ordered In$_{0.4}$Al$_{0.6}$P$_{0.8}$As$_{0.2}$ in R3m, no. 160, Mg atom occupying an In lattice site (next to 4 P), on 1 of 8 sublattice sites; r²SCAN; length of lattice vector a 4.000 Å; unit-cell parameter c 49.48 Å; average of the 4 shortest interatomic distances from the doping site 2.491 Å; relative change in volume per atom -0.416 %
HfTiN2 in Pmmn, (001) surface, 18.7 Å film; PBE; γ$_{surf}$ 2.7 J m-2